Computed values

[GAM] triclinic ZnCu2Al2Te6 (zinc copper aluminum telluride) [P1, triclinic] (remark: doubtful: it includes the strain energy of another functional's geometry): mixing energy relative to Zn3Al2Te6 and Cu3Al2Te6 in the R3 structure = 11.8 meV atom⁻¹